- hydroxylated α-Al2O3(0001) surface with 15.3 nm⁻² of bridging OH, reaction O-Ta(NtBu)(NEt2)2* + H2O → O-Ta(NtBu)(NEt2)(OH)* + HNEt2 (co-reactant's ligand exchange; following O-H* + Ta(NtBu)(NEt2)3 → O-Ta(NtBu)(NEt2)2* + HNEt2; the grafted Ta is bonded to one O and two OH of the surface), 1.37 nm² cell: HSE06-D3(BJ)//r²SCAN+rVV10 computed gap of the thin slab with its surface states (before the step) 4.30 eV, highest occupied level of the slab (before the step, relative to vacuum) -5.21 eV, lowest unoccupied level of the slab (before the step, relative to vacuum) -0.91 eV, computed gap of the thin slab with its surface states (at the transition state) 4.85 eV, computed gap of the thin slab with its surface states (after the step, with any gaseous product gone) 4.65 eV, highest occupied level of the slab (after the step, with any gaseous product gone, relative to vacuum) -5.49 eV